DFT results

With r2SCAN, we obtain for InAl5PAs5 (space group Cm, No. 8) a formation enthalpy of -0.59 eV/atom.

Calculations on Li2SnTeO6 (space group R3, No. 146) with LDA (remark: doubtful: it includes the strain energy of another functional's geometry) yield a formation enthalpy of -1.92 eV/atom.

Calculations on HfZrCN (space group R3m, No. 160) with PET-OMat-S (machine-learned potential) yield a formation enthalpy of -1.45 eV/atom.

With MACE-MPA-0 (machine-learned potential), we obtain for ZnMnTe2 (space group Cm, No. 8) a formation enthalpy of -0.32 eV/atom.